Compound & Space group & System & Method & Remark & Result \\
\hline
clean Ru(0001) & - & band of the in-plane vibration of H bonded to three Ru (the higher in wavenumber of 2 such; one mode per cell) at the reacting site before the step C5H5* + H* → CpH (earlier: CpH dissociates at a bond to H), supercell cross-section 1.0 nm² & r2SCAN+rVV10 & such values missed their lab check in r2SCAN+rVV10 & harmonic wavenumber 936 cm-1; harmonic wavenumber with D in place of H 663 cm-1 \\
β-Si3N4(0001) with 6.0 NH2 and 6.0 NH per nm² & - & band of the antisymmetric N-H stretch of weakly hydrogen-bonded NH2 bonded to Si (one mode per cell) at the reacting site after the step N-H* + Si(nPr)(OMe)3 → N-Si(nPr)(OMe)2* + MeOH, 1.5 nm² cell & rev-vdW-DF2 & such values missed their lab check in r2SCAN+rVV10; the product may have lower forms & harmonic wavenumber 3490 cm-1 \\
amorphous SiO$_{2}$ surface with 4.1 OH groups per nm² & - & band of the rock of CH3 bonded to N (the 2nd highest in wavenumber of 4 such; one mode per cell) at the reacting site after the step O-H* + SiMe2(NMe2)2 → O-SiMe(NMe2)2* + CH4, supercell cross-section 1.5 nm² & r2SCAN+rVV10 & such values missed their lab check in r2SCAN+rVV10; one small patch, and a learned potential made the glass; the product may have lower forms & harmonic wavenumber 1267 cm-1 \\
bare Mo(110) & - & band of the W-F stretch of F bonded to W (one mode per cell) at the reacting site after the step WF4* → WF3* + F* (earlier: WF6 dissociates at its bond to F, then the fragment gives F to the face), 1.1 nm² cell & r2SCAN+rVV10 & such values missed their lab check in r2SCAN+rVV10; the product may have lower forms & harmonic wavenumber 622 cm-1 \\
amorphous InGaZnO$_{4}$ surface with 6.9 OH groups per nm² & - & band of the O-H stretch of OH bonded to Ga (one mode per cell) at the reacting site after the step O-Si(SiCl3)Cl2* + H2O → O-Si(SiCl3)Cl(OH)* + HCl (earlier: Si2Cl6 binds at O-H and loses Cl as HCl; SiCl3 = trichlorosilyl), supercell cross-section 1.2 nm² & PBEsol & such values missed their lab check in r2SCAN+rVV10; one small patch, and a learned potential made the glass; another conformer than in r2SCAN+rVV10; the product may have lower forms & harmonic wavenumber 3696 cm-1 \\
otherwise H-terminated Si(001)-2×1 & - & band of the umbrella of SiH3 bonded to Si (one mode per cell) at the reacting site after the step SiH3Cl(g) → SiH3* + Cl* (at the two atoms of one dimer (bare Si and bare Si)), supercell cross-section 2.4 nm² & r2SCAN+rVV10 & the product may have lower forms & harmonic wavenumber 856 cm-1; harmonic wavenumber with D in place of H 638 cm-1 \\
HfO$_{2}$ & Pca2$_{1}$ & Ti–H complex (Ti$_\text{Hf}$–H$_\text{i}$), charge -3, C1 symmetry, local vibrational mode: the 2nd highest of 3 & HSE06 at r2SCAN's lattice & - & harmonic wavenumber 1407 cm-1 \\
4H-SiC(0001), with one OH on each top Si atom & - & band of the antisymmetric C-H stretch of CH3 bonded to N (the lower in wavenumber of 2 such; 7 modes per cell) at the reacting site after the step O-H* + Hf(NMe2)4 → O-Hf(NMe2)3* + HNMe2, 1.0 nm² cell & r2SCAN+rVV10 & an idealized termination; the product may have lower forms & harmonic wavenumber (intensity-weighted mean) 2969 cm-1; anharmonic wavenumber (Morse estimate) 2836 cm-1; harmonic wavenumber with D in place of H 2198 cm-1 \\
HfSiO$_{4}$ & I4$_{1}$/amd & B–Y complex (B$_\text{Si}$–Y$_\text{Hf}$), charge 0, Cs symmetry, local vibrational mode: the 3rd highest of 3, in a phonon gap & HSE06 at r2SCAN's lattice & its lab check passed, but had no case like this & harmonic wavenumber 841 cm-1 \\
2H-MoS$_{2}$ & P6$_{3}$/mmc & C–W complex (C$_\text{S}$–W$_\text{Mo}$), 2H polytype, at the measured lattice, charge -1, Cs symmetry, local vibrational mode: the highest of 3, mainly a stretch of W-C & r2SCAN & - & harmonic wavenumber 623 cm-1; harmonic wavenumber (¹³C in place of ¹²C at the defect's C) 600 cm-1 \\
bixbyite In2O3 & Ia-3 & N on O's site next to Zn on In's site, charge -1, C1 symmetry, local vibrational mode: the only one, mainly a stretch of In-N & HSE06 at r2SCAN's lattice & its lab check passed, but had no case like this & harmonic wavenumber 680 cm-1 \\
TiN(100) (bare) & - & band of the antisymmetric Ti-N stretch of N bonded to Mo and five Ti (the lower in wavenumber of 2 such; one mode per cell) at the reacting site after the step MoO2Cl2 → MoO2Cl* + Cl*, supercell cross-section 1.2 nm² & r2SCAN+rVV10 & such values missed their lab check in r2SCAN+rVV10; the product may have lower forms & harmonic wavenumber 526 cm-1 \\
surface-hydroxylated α-Al$_{2}$O$_{3}$(0001) with bridge-bonded OH at an areal density of 15.3 nm⁻² & - & band of the bend of OH bonded to two Al (mixed with the bend of OH bonded to two Al and Zn; the 4th highest in wavenumber of 4 such; one mode per cell) at the reacting site after the step O-SiMe3* + ZnEt2 → O-ZnEt* + SiMe3Et (earlier: SiMe3(NMe2) binds at O-H and loses NMe2 as HNMe2), supercell cross-section 1.4 nm² & r2SCAN+rVV10 & such values missed their lab check in r2SCAN+rVV10; the product may have lower forms; less sure, as it couples to atoms that were held & harmonic wavenumber 648 cm-1 \\
zinc-blende GaAs & F$\bar{4}$3m & N–vacancy complex (N$_\text{As}$–V$_\text{As}$), charge +1, C1 symmetry, local vibrational mode: the 3rd highest of 3 & RPBE at r2SCAN's lattice & the cell may be too small & harmonic wavenumber (64-site cell, one k-point) 396 cm-1 \\
clean Rh(111) & - & band of the symmetric C-H stretch of CH3 bonded to In (2 modes per cell) at the reacting site after the step InMe3 → InMe2* + Me*, supercell cross-section 1.0 nm² & PBEsol & such values missed their lab check in r2SCAN+rVV10; the product may have lower forms & harmonic wavenumber (intensity-weighted mean) 2951 cm-1 \\
B4 ZnO & - & Cu–S complex (Cu$_\text{Zn}$–S$_\text{O}$), charge +2, C1 symmetry, local vibrational mode: the 2nd highest of 3 found about its light atoms, in a phonon gap & PBEsol at r2SCAN's lattice & its lab check passed, but had no case like this & harmonic wavenumber 293 cm-1 \\
α-quartz GeO$_{2}$ & P3$_{1}$21 & N–P complex (N$_\text{O}$–P$_\text{Ge}$), charge 0, C1 symmetry, local vibrational mode: the 2nd highest of 7 & RPBE at r2SCAN's lattice & its lab check passed, but had no case like this; may lie within the host's longitudinal optical band & harmonic wavenumber 951 cm-1 \\
GaN(10$\bar{1}$0) with OH and H coadsorbed one per site on all first-layer Ga and N atoms respectively & - & band of the symmetric Ga-N stretch of NH bonded to three Ga (7 modes per cell), supercell cross-section 1.0 nm² & rev-vdW-DF2 & less sure, as it couples to atoms that were held & harmonic wavenumber (intensity-weighted mean) 491 cm-1 \\
monoclinic ZrO$_{2}$ & P2$_{1}$/c & N–N complex (N$_\text{O}$–N$_\text{O}$), charge +1, at a 3-fold site of O, C1 symmetry, local vibrational mode: the only one, mainly a stretch of N-N & r2SCAN & its lab check passed, but had no case like this & harmonic wavenumber 1140 cm-1; harmonic wavenumber (¹⁵N in place of ¹⁴N at both of the defect's N) 1101 cm-1 \\
clean, 2×1-reconstructed (001) face of germanium & - & band of the rock of AsH2 bonded to Ge (one mode per cell) at the reacting site after the step AsH3(g) → AsH2* + H* (at the two atoms of one dimer (bare Ge and bare Ge)), supercell cross-section 2.6 nm² & rev-vdW-DF2 & the product may have lower forms & harmonic wavenumber 584 cm-1 \\
cubic GaSb & - & Be–Ga complex (Be$_\text{Ga}$–Ga$_\text{Sb}$), charge -1, C3v symmetry, local vibrational mode: the highest of 2 found about its light atoms, 2-fold degenerate & PBEsol at r2SCAN's lattice & - & harmonic wavenumber (64-site cell, one k-point) 483 cm-1 \\
A-La$_{2}$O$_{3}$ & - & Y–H complex (Y$_\text{La}$–H$_\text{i}$), charge -1, Cs symmetry, local vibrational mode: the highest of 4 & HSE06 at r2SCAN's lattice & - & harmonic wavenumber (70-site cell, one k-point) 1038 cm-1 \\